{"formula": "α-cristobalite SiO2(101) with 4.9 single silanols per nm²", "case": "band of the O-H stretch of hydrogen-bonded OH bonded to Ge (mixed with the O-H stretch of hydrogen-bonded OH bonded to Si; the lower in wavenumber of 2 such; one mode per cell) at the reacting site before the step Ge-O-H* + HfCl4 → Ge-O-HfCl3* + HCl (earlier: GeCl4 binds at O-H and loses Cl as HCl, then H2O replaces the grafted group's Cl with OH, releasing HCl (three times)), 1.6 nm² cell", "xc": "rev-vdW-DF2", "remark": "not checked against measurements", "infrared band strength per cell for out-of-plane polarisation [km/mol]": 15}